DFT results

[r2SCAN+rVV10] amorphous Si4O5N2, one Cl2 molecule, at one cell's bottleneck, in a ring of 8 Si, 3 N and 5 O atoms, centred 2.13 Å from the nearest atom of the undisturbed glass, closest contact Cl to O 2.57 Å, at the transition state (remark: a learned potential made the glass; for the intact gas, which may also react with the glass): highest harmonic frequency of the guest (host atoms fixed) = 550 cm^-1, harmonic wavenumber ν̃ of the 2nd highest guest mode in a rigid glass matrix = 300 cm^-1, 3rd highest harmonic normal-mode frequency of the gas species with the glass network fixed = 290 cm^-1, 4th highest harmonic frequency of the guest (host atoms fixed) = 210 cm^-1, 5th highest harmonic frequency of the guest (host atoms fixed) = 120 cm^-1
[r2SCAN+rVV10] amorphous SiO2 with one OH group to six Si (modelled as Si36O75H6), one triplet O2 molecule, at one cell's bottleneck, centred 0.63 Å from the nearest atom of the undisturbed glass, closest contact O to H 1.97 Å, at the transition state (remark: the glass is a bond-switching model; the search can miss sites where the gas takes an electron or reacts): highest harmonic frequency of the guest (host atoms fixed) = 1630 cm^-1, harmonic wavenumber ν̃ of the 2nd highest guest mode in a rigid glass matrix = 220 cm^-1, 3rd highest harmonic normal-mode frequency of the gas species with the glass network fixed = 190 cm^-1, 4th highest harmonic frequency of the guest (host atoms fixed) = 80 cm^-1, 5th highest harmonic frequency of the guest (host atoms fixed) = 60 cm^-1
[r2SCAN+rVV10] Si40O40N18C10H14 model of amorphous SiOCN with 11 at.% hydrogen, one Kr atom, at one cell's bottleneck, in a ring of 11 Si, 2 C, 2 N and 7 O atoms, centred 2.29 Å from the nearest atom of the undisturbed glass, closest contact Kr to H 2.47 Å, at the transition state (remark: the glass is a bond-switching model): highest harmonic frequency of the guest (host atoms fixed) = 140 cm^-1, harmonic wavenumber ν̃ of the 2nd highest guest mode in a rigid glass matrix = 110 cm^-1
[r2SCAN+rVV10] SiOₓ glass (x = 1.75, simulated as Si40O70), one Ar atom, most stable site in a single supercell, center 3.17 Å from the nearest unperturbed host atom, shortest guest–host distance d(Ar–O) = 3.24 Å, static (remark: the glass is a bond-switching model): highest harmonic frequency of the guest (host atoms fixed) = 70 cm^-1, harmonic wavenumber ν̃ of the 2nd highest guest mode in a rigid glass matrix = 60 cm^-1, 3rd highest harmonic normal-mode frequency of the gas species with the glass network fixed = 50 cm^-1